Relaxed structures from a DFT study of Al on Si's site near the interface of SiO2 on the polar faces of 4H-SiC

They can include metastable forms and reference structures, such as a clean host or a free molecule. Learned potentials proposed many of the starting structures, and made any amorphous part.

A periodic cell (AlC182H16O126Si239, net moment 1 μB), relaxed in HSE06:
564
Lattice="10.6704 11.089 0 -11.524 11.089 0 -0.8096 0.6209 25.9901" pbc="T T T"
C 4.058 4.63 0.516
C 3.63 15.72 0.514
C 3.166 7.621 0.639
C 2.738 18.71 0.64
C 0.969 5.296 0.735
C -4.945 6.859 0.713
C 6.153 6.86 0.718
C -2.826 9.028 0.71
C 8.27 9.028 0.717
C -3.562 12.133 0.742
C 7.535 12.132 0.746
C -6.592 12.719 0.658
C 4.506 12.72 0.66
C 0.54 16.387 0.738
C 1.885 2.376 0.775
C -1.084 3.048 0.804
C -1.914 6.064 0.815
C 0.181 8.286 0.815
C -5.794 9.813 0.791
C 5.304 9.814 0.794
C -8.782 10.557 0.773
C 2.316 10.558 0.773
C -0.674 11.199 0.779
C 10.422 11.198 0.783
C 1.458 13.468 0.776
C -1.511 14.138 0.805
C -4.493 14.976 0.793
C 6.604 14.976 0.791
C -2.342 17.154 0.821
C -0.248 19.374 0.821
Si 2.75 5.848 1.183
Si -7.898 13.983 1.245
Si 3.198 13.984 1.245
Si 2.322 16.937 1.184
Si -6.224 8.083 1.342
Si 4.873 8.083 1.344
Si -4.066 10.323 1.28
Si 7.032 10.324 1.286
Si -5.79 16.215 1.308
Si 5.307 16.215 1.303
Si 0.606 3.575 1.399
Si -2.362 4.316 1.401
Si -0.228 6.581 1.446
Si -3.246 7.318 1.356
Si 1.893 8.816 1.355
Si -1.118 9.496 1.385
Si -7.065 11.039 1.371
Si 4.033 11.04 1.373
Si -10.067 11.746 1.396
Si 1.031 11.748 1.394
Si -4.93 13.261 1.361
Si 6.168 13.262 1.364
Si 0.178 14.666 1.402
Si -2.789 15.406 1.407
Si -3.673 18.407 1.365
Si 1.464 19.904 1.357
Si -1.546 20.584 1.394
Si -1.893 12.45 1.509
Si 9.204 12.45 1.513
Si -0.656 17.67 1.454
C 2.749 5.839 3.133
C 2.322 16.928 3.133
C -3.223 7.315 3.238
C -6.223 8.068 3.223
C 4.874 8.069 3.225
C 1.903 8.802 3.24
C -4.066 10.308 3.196
C 7.032 10.31 3.201
C -7.065 11.031 3.248
C 4.033 11.033 3.25
C -4.934 13.235 3.243
C 6.165 13.237 3.247
C -7.905 13.983 3.17
C 3.192 13.984 3.171
C -5.798 16.197 3.207
C 5.298 16.197 3.202
C -3.651 18.404 3.247
C 1.475 19.89 3.242
C 0.618 3.604 3.274
C -2.363 4.353 3.271
C -0.223 6.567 3.297
C -1.1 9.516 3.265
C -10.058 11.752 3.272
C 1.04 11.753 3.271
C -1.923 12.471 3.34
C 9.173 12.472 3.345
C 0.189 14.695 3.277
C -2.791 15.441 3.277
C -0.652 17.656 3.305
C -1.528 20.604 3.274
Si 2.34 4.122 3.828
Si 4.446 6.338 3.831
Si -4.508 8.567 3.837
Si 6.588 8.569 3.844
Si -6.217 14.472 3.849
Si 4.88 14.473 3.849
Si 1.912 15.212 3.83
Si 4.018 17.426 3.828
Si 0.209 1.891 3.93
Si -0.654 4.839 3.898
Si -3.662 5.591 3.858
Si 1.496 7.068 3.856
Si -1.518 7.799 3.891
Si -7.494 9.302 3.87
Si 3.604 9.304 3.872
Si 0.616 10.022 3.885
Si -2.374 10.744 3.901
Si 8.723 10.746 3.91
Si -5.356 11.512 3.864
Si 5.742 11.515 3.869
Si -8.342 12.263 3.863
Si 2.756 12.265 3.863
Si -0.219 12.981 3.929
Si -3.229 13.714 3.893
Si 7.869 13.718 3.898
Si -1.083 15.93 3.91
Si -4.088 16.68 3.87
Si 1.068 18.157 3.86
Si -1.946 18.887 3.907
Si 0.188 21.11 3.891
C 2.342 4.122 5.737
C -3.656 5.591 5.747
C 4.451 6.341 5.733
C 1.492 7.07 5.75
C -4.51 8.559 5.735
C 6.583 8.566 5.738
C -6.214 14.465 5.747
C 4.884 14.467 5.747
C 1.915 15.211 5.739
C 4.026 17.428 5.73
C 0.199 1.893 5.801
C -0.656 4.845 5.774
C -1.514 7.801 5.771
C -7.492 9.299 5.762
C 3.603 9.303 5.763
C 0.618 10.026 5.777
C -2.377 10.744 5.778
C 8.721 10.75 5.788
C -5.359 11.496 5.753
C 5.74 11.505 5.759
C -8.343 12.258 5.763
C 2.755 12.26 5.763
C -0.229 12.981 5.8
C -3.233 13.704 5.764
C 7.868 13.718 5.776
C -1.087 15.933 5.787
C -4.083 16.679 5.761
C 1.069 18.158 5.75
C -1.943 18.889 5.789
C 0.192 21.114 5.783
Si 0.639 3.625 6.382
Si -2.371 4.357 6.374
Si 2.761 5.841 6.384
Si -0.217 6.574 6.37
Si -3.235 7.322 6.36
Si -6.215 8.062 6.37
Si 4.88 8.066 6.375
Si 1.904 8.795 6.39
Si -1.089 9.524 6.397
Si -4.086 10.27 6.392
Si 7.011 10.276 6.403
Si -7.064 11.02 6.39
Si 4.035 11.024 6.392
Si -10.044 11.752 6.407
Si 1.053 11.754 6.404
Si -1.949 12.472 6.381
Si 9.15 12.48 6.39
Si -4.944 13.215 6.373
Si 6.156 13.225 6.38
Si -7.913 13.978 6.387
Si 3.184 13.979 6.389
Si 0.211 14.714 6.386
Si -2.803 15.428 6.387
Si -5.797 16.197 6.365
Si 5.302 16.197 6.361
Si 2.337 16.93 6.388
Si -0.638 17.663 6.396
Si -3.668 18.417 6.386
Si 1.48 19.882 6.395
Si -1.516 20.614 6.41
C -5.365 5.111 8.243
C -0.212 6.577 8.245
C -3.236 7.329 8.235
C -2.82 15.341 8.245
C -5.801 16.198 8.247
C -3.724 18.472 8.245
C 0.644 3.627 8.259
C -2.365 4.356 8.251
C 2.756 5.841 8.281
C -6.21 8.061 8.264
C 4.866 8.068 8.269
C -9.182 8.805 8.285
C 1.9 8.797 8.28
C -1.087 9.523 8.28
C -4.086 10.27 8.282
C 7.008 10.295 8.293
C -7.067 11.015 8.285
C 4.032 11.022 8.288
C -10.046 11.758 8.295
C 1.053 11.756 8.292
C -1.943 12.449 8.252
C 9.149 12.48 8.261
C -4.962 13.192 8.254
C 6.152 13.22 8.262
C -7.915 13.972 8.284
C 3.188 13.973 8.287
C 0.218 14.713 8.264
C 2.35 16.923 8.284
C -0.564 17.685 8.256
C -1.514 20.621 8.293
Si -1.056 3.104 8.848
Si -1.934 6.113 8.822
Si -1.489 14.166 8.827
Si -4.543 14.92 8.813
Si 6.567 14.948 8.834
Al -2.371 17.173 8.796
Si 1.052 5.343 8.909
Si -4.932 6.83 8.886
Si -7.907 7.564 8.915
Si 3.18 7.568 8.915
Si 0.196 8.295 8.898
Si -2.802 9.041 8.897
Si -5.792 9.78 8.916
Si 5.306 9.786 8.921
Si -8.765 10.522 8.914
Si 2.332 10.521 8.914
Si -0.661 11.25 8.899
Si -3.653 11.996 8.902
Si 7.444 12.013 8.916
Si -6.651 12.73 8.931
Si 4.456 12.741 8.939
Si -9.616 13.489 8.923
Si 1.483 13.489 8.921
Si -7.492 15.696 8.913
Si 3.615 15.695 8.917
Si 0.638 16.44 8.91
Si -5.37 17.933 8.885
Si -0.219 19.384 8.902
Si -3.241 20.137 8.903
Si -1.093 22.352 8.909
C -1.043 3.096 10.708
C -1.934 6.122 10.669
C -1.468 14.168 10.7
C -4.553 14.927 10.674
C 6.558 14.939 10.684
C 1.052 5.343 10.818
C -4.93 6.832 10.782
C -7.902 7.57 10.822
C 3.19 7.57 10.821
C 0.194 8.294 10.788
C -2.802 9.045 10.791
C -5.789 9.785 10.821
C 5.308 9.788 10.827
C -8.77 10.527 10.803
C 2.328 10.525 10.802
C -11.765 11.278 10.801
C -0.663 11.267 10.789
C -3.647 12.008 10.812
C 7.452 12.017 10.827
C -9.616 13.501 10.828
C 1.483 13.499 10.827
C -7.488 15.699 10.819
C 3.615 15.699 10.824
C 0.631 16.433 10.826
C -2.362 17.206 10.826
C -5.364 17.925 10.788
C -0.23 19.389 10.798
C -3.23 20.143 10.803
C -6.651 12.737 10.86
C 4.453 12.742 10.868
Si -2.804 15.4 11.009
Si -2.363 4.356 11.089
Si -5.323 5.095 11.386
Si 2.763 5.846 11.449
Si -0.258 6.562 11.393
Si -3.214 7.3 11.382
Si -9.196 8.804 11.419
Si 1.895 8.801 11.416
Si -1.083 9.54 11.387
Si -4.078 10.278 11.429
Si 7.017 10.289 11.442
Si -10.052 11.768 11.406
Si 1.047 11.765 11.401
Si -1.934 12.5 11.429
Si -4.928 13.243 11.426
Si 6.179 13.258 11.449
Si 0.182 14.712 11.448
Si -5.759 16.187 11.376
Si -0.654 17.662 11.423
Si -3.664 18.414 11.409
Si -1.51 20.637 11.397
Si -1.51 1.43 11.453
Si 0.604 3.624 11.454
Si -6.195 8.062 11.46
Si 4.896 8.067 11.464
Si -7.077 10.998 11.476
Si 4.021 11.002 11.479
Si -7.925 13.992 11.495
Si 3.176 13.993 11.498
Si 2.344 16.935 11.454
C -2.356 4.344 12.812
C -2.76 15.526 12.77
C -5.276 5.088 13.265
C -0.285 6.537 13.293
C -3.194 7.274 13.277
C -9.21 8.809 13.294
C 1.875 8.802 13.29
C -1.082 9.565 13.255
C -4.076 10.288 13.317
C 7.017 10.295 13.331
C -10.044 11.775 13.263
C 1.047 11.773 13.258
C -5.706 16.181 13.254
C -0.689 17.647 13.325
C -3.632 18.391 13.303
C -1.505 20.658 13.267
C -1.513 1.461 13.428
C 0.566 3.632 13.406
C 2.785 5.865 13.353
C -6.174 8.063 13.403
C 4.916 8.067 13.407
C -7.071 10.991 13.4
C 4.017 10.988 13.403
C -1.94 12.554 13.402
C -4.897 13.282 13.353
C 6.194 13.276 13.38
C 0.14 14.723 13.4
C 2.365 16.957 13.359
C -7.936 14.018 13.458
C 3.155 14.018 13.461
Si -0.902 4.798 13.84
Si -3.456 5.442 13.787
Si -1.501 7.82 13.838
Si -3.168 13.967 13.804
Si -1.301 15.912 13.823
Si -3.9 16.567 13.764
Si -2.741 2.889 13.871
Si -6.535 6.305 13.919
Si 4.553 6.308 13.913
Si 1.42 7.077 13.89
Si -10.475 10.056 13.882
Si 0.616 10.052 13.877
Si -2.369 10.781 13.915
Si 8.729 10.787 13.929
Si -6.171 14.516 13.947
Si 1.017 18.18 13.909
Si -1.925 18.924 13.856
Si 0.226 1.88 13.991
Si 2.247 4.203 14.037
Si -4.43 8.533 13.953
Si 6.653 8.552 13.974
Si -7.533 9.225 14.033
Si 3.55 9.224 14.032
Si -5.348 11.528 13.953
Si 5.739 11.532 13.966
Si -8.36 12.244 13.959
Si 2.732 12.244 13.958
Si -0.2 12.971 13.982
Si 4.923 14.512 13.957
Si 1.824 15.296 14.039
C -2.809 15.488 15.044
C -2.376 4.414 15.128
H 1.262 7.146 15.338
H 0.87 18.254 15.356
O -6.3 6.169 15.547
O 4.8 6.165 15.539
O -1.555 7.955 15.467
O -10.424 10.222 15.526
O 0.664 10.22 15.521
O -2.36 10.526 15.545
O -1.992 19.046 15.485
O -4.1 8.575 15.582
O 6.984 8.587 15.604
O -7.765 8.947 15.65
O 3.32 8.949 15.649
O 8.736 10.527 15.56
O 5.632 11.546 15.582
O -5.449 11.564 15.568
O -8.57 12.124 15.589
O 2.516 12.126 15.587
O -0.009 12.75 15.642
O -5.993 14.727 15.575
O 5.087 14.725 15.586
O 0.43 1.664 15.651
O 1.991 4.492 15.652
O 1.555 15.587 15.653
Si -2.605 9.016 16.116
H -2.85 15.456 16.131
Si -3.041 20.111 16.132
H -2.393 4.454 16.213
Si -9.994 11.64 16.216
Si 1.094 11.638 16.212
Si -6.335 16.006 16.506
Si 4.757 16.008 16.514
H -0.703 1.774 17.086
Si 2.402 5.142 17.087
O 2.448 6.756 17.081
Si -8.022 8.255 17.11
Si 3.072 8.255 17.109
Si -5.304 11.855 17.136
Si 5.787 11.852 17.146
H -1.13 12.861 17.083
Si 1.971 16.231 17.091
O 2.02 17.845 17.094
O -4.073 12.878 17.323
O 7.02 12.874 17.327
O -7.643 15.66 17.386
O 3.448 15.661 17.393
O -5.252 16.371 17.64
O -4.832 5.283 17.651
O -2.34 8.958 17.682
O -6.637 12.566 17.735
O 4.455 12.568 17.741
O -2.774 20.055 17.697
O -6.567 8.201 17.796
O 4.528 8.202 17.793
O -5.035 10.419 17.845
O -9.875 11.499 17.816
O 1.214 11.497 17.812
O -1.083 1.557 17.946
O 6.058 10.421 17.865
O -1.508 12.645 17.944
O -9.023 9.103 18.057
O 2.072 9.102 18.059
O 1.512 4.602 18.323
O 1.078 15.685 18.323
Si -2.916 13.26 18.383
Si 8.178 13.256 18.386
O -2.387 3.789 18.509
O -2.806 14.884 18.49
Si -5.52 9.086 18.631
Si 5.571 9.082 18.639
O -2.152 6.489 18.703
O -2.577 17.584 18.704
Si -2.707 7.998 18.925
Si -9.621 10.326 18.934
Si 1.474 10.327 18.933
Si -3.138 19.089 18.935
O -4.317 8.087 19.027
O -4.749 19.172 19.038
Si -6.975 13.318 19.134
Si 4.12 13.318 19.141
Si -5.226 5.049 19.246
Si -5.648 16.136 19.236
O -8.535 13.707 19.269
O 2.559 13.704 19.275
O -6.045 14.585 19.404
O 5.046 14.587 19.417
Si -2.406 5.084 19.482
Si -2.829 16.173 19.474
Si 1.885 3.724 19.647
Si 1.455 14.809 19.648
H -6.273 5.95 19.715
O 0.069 10.028 19.66
H -6.696 17.037 19.704
O -0.356 21.114 19.66
O -3.348 12.569 19.78
O 7.748 12.558 19.782
O -6.224 9.576 19.983
O 4.86 9.564 19.991
O -3.882 5.242 20.127
O 2.512 10.67 20.149
O -4.305 16.325 20.118
O 0.528 3.022 20.181
O -8.582 10.665 20.151
O 0.1 14.105 20.184
O -2.05 8.603 20.254
O -6.566 12.265 20.277
O 4.532 12.262 20.281
O -2.479 19.692 20.265
O -1.316 4.861 20.644
O -1.742 15.945 20.638
Si -7.036 10.779 20.664
Si 4.058 10.776 20.667
Si -1.008 9.695 20.815
Si -1.432 20.784 20.819
O 2.437 4.667 20.873
O 2.006 15.756 20.872
Si -0.514 3.608 21.288
O -1.853 10.984 21.306
O 9.249 10.984 21.311
Si -2.85 12.263 21.28
Si 8.249 12.261 21.282
Si -0.941 14.694 21.289
O -1.551 2.468 21.733
O -1.979 13.556 21.737
O 1.057 6.703 21.765
O 0.627 17.791 21.766
O -0.247 9.013 22.072
O -0.669 20.103 22.075
Si 1.659 5.252 22.176
O -6.578 10.694 22.215
O 4.519 10.693 22.218
O -4.174 12.035 22.204
O 6.926 12.032 22.208
Si 1.229 16.34 22.176
O 0.417 4.224 22.482
O -0.013 15.312 22.483
Si 0.194 7.636 22.767
Si -0.233 18.725 22.77
Si -5.471 11.535 23.065
Si 5.627 11.534 23.067
O -1.121 6.787 23.224
O -1.55 17.879 23.228
O 2.537 5.5 23.512
O 2.108 16.587 23.51
O -6.298 12.661 23.845
O 4.801 12.662 23.846
O -2.262 4.458 24.129
O 1.144 7.922 24.051
O -2.69 15.55 24.13
O 0.718 19.009 24.053
O -7.413 14.787 24.241
O 3.686 14.787 24.242
O -1.341 2.028 24.34
O -6.024 5.993 24.327
O -7.166 8.183 24.288
O -4.426 8.248 24.304
O 3.932 8.182 24.29
O -4.929 10.653 24.292
O 6.167 10.652 24.295
O -1.766 13.121 24.34
O -6.449 17.081 24.33
O -4.852 19.336 24.308
O -8.719 10.115 24.353
O 2.38 10.115 24.353
O -2.387 10.378 24.358
O -11.1 11.248 24.356
O -0.001 11.25 24.353
O -8.896 12.667 24.383
O 2.203 12.668 24.384
O -2.814 21.463 24.363
Si -1.504 5.874 24.494
Si -1.933 16.966 24.498
Si -7.846 16.262 24.62
Si 3.25 16.262 24.618
Si -5.783 7.514 24.838
Si 5.314 7.513 24.842
Si -8.661 8.561 24.782
Si 2.437 8.562 24.782
Si -3.785 9.675 24.847
Si -7.445 13.291 24.764
Si 3.654 13.292 24.765
Si 7.311 9.674 24.853
Si -9.6 11.32 24.923
Si 1.499 11.321 24.922
Si -1.465 11.629 24.908
Si 9.63 11.626 24.912
Si -2.299 3.119 25.072
Si -2.726 14.211 25.072
O -0.097 5.664 25.314
O -0.527 16.756 25.317
O -2.542 6.761 25.373
O -4.075 13.231 25.358
O 7.021 13.23 25.361
O -2.971 17.851 25.379
H 0.993 3.005 25.671
H -0.647 8.861 25.711
H -6.635 10.445 25.688
H 4.465 10.446 25.692
H 0.564 14.098 25.672
H -5.271 15.587 25.689
H 5.824 15.583 25.687
H -1.079 19.948 25.717
